{"compound": "MnNiTe2", "space_group": "P-3m1", "method": "LDA", "total magnetic moment per atom [μB/atom]": 0.77}
{"compound": "YVCo3Si", "space_group": "No. 191", "method": "PBE", "total magnetic moment per atom [μB/atom]": 0.00}
{"compound": "CeAuSn", "space_group": "No. 186", "method": "MS2", "total magnetic moment per atom [μB/atom]": 0.33}
{"compound": "K2MoCl6", "space_group": "Fm-3m", "method": "WC", "total magnetic moment per atom [μB/atom]": 0.22}
{"compound": "CoCuAl2", "space_group": "No. 123", "method": "MS2", "total magnetic moment per atom [μB/atom]": 0.16}
{"compound": "WNb2VO8", "space_group": "No. 6", "method": "HSE06", "total magnetic moment per atom [μB/atom]": 0.22}
{"compound": "MoReS2Se2", "space_group": "No. 187", "method": "LDA", "total magnetic moment per atom [μB/atom]": 0.00}
{"compound": "ScBi2FeO6", "space_group": "No. 146", "system": "+2.25% shear, axes [11-20] and [0001]", "method": "r2SCAN+rVV10", "remark": "not the ground state", "total magnetic moment per atom [μB/atom]": 0.50}